Calculated properties

InP(110) slab, initially bare, with I surface coverage of 10.9 atoms per square nanometre, removal of one surface atom as InI3(g), 1.47 nm² surface cell by rev-vdW-DF2//r²SCAN+rVV10 (remark: not checked against measurements; a rebuilt layer, which a real surface needn't reach; an upper bound) -> E_removal (easiest site found, any ligands from the surface) 1.03 eV